Simulation summary

We ran rev-vdW-DF2 on the reaction cyclo[CH(O)CH2CH2CHCHCH]* → cyclo[CH(O)CH2CHCHCHCH]* + H* on Ru(10-15) and found that its d(C–H) at the transition state for the bond being cleaved is 1.46 angstrom, its absolute value of the transition-state imaginary frequency, frozen slab is 696 cm⁻¹, its net atomic Bader charges summed over the adsorbate in the transition state is -0.80 e and its ZPE difference between transition state and initial state is -0.14 eV.
When the reaction Ir(MeCp)(chd)* → Ir(cyclo[CH2CHCHCHCHCH])(MeCp)* + H* on Ir(111) precovered with 5.0 O per nm² (1.61 nm² cell, chd: 1,3-cyclohexadiene) is calculated with rev-vdW-DF2, the d(C–H) at the transition state for the bond being cleaved is 1.49 angstrom, the absolute value of the transition-state imaginary frequency, frozen slab is 483 cm⁻¹, the net atomic Bader charges summed over the adsorbate in the transition state is 0.64 e and the ZPE difference between transition state and initial state is -0.07 eV.
We ran rev-vdW-DF2 on the reaction Mo(CH2CHCH2)Cp(CO)2* → Mo(CH2CHCH)Cp(CO)2* + H* on Mo(110) precovered with 11.4 H per nm² (simulation cell of 1.75 nm² in the surface plane) and found that its d(C–H) at the transition state for the bond being cleaved is 1.56 angstrom, its absolute value of the transition-state imaginary frequency, frozen slab is 646 cm⁻¹, its net atomic Bader charges summed over the adsorbate in the transition state is -2.47 e and its ZPE difference between transition state and initial state is -0.09 eV.
When cyclo[CCH2CH2CH(O)CHCH2CH2CH]_ads → cyclo[CCH(O)CH2CH2CCHCH2CH2]_ads + H_ads at the rhodium (111) surface is calculated with rev-vdW-DF2, the d(C–H) at the transition state for the bond being cleaved is 1.55 angstrom, the absolute value of the transition-state imaginary frequency, frozen slab is 729 cm⁻¹, the net atomic Bader charges summed over the adsorbate in the transition state is -0.66 e and the ZPE difference between transition state and initial state is -0.11 eV.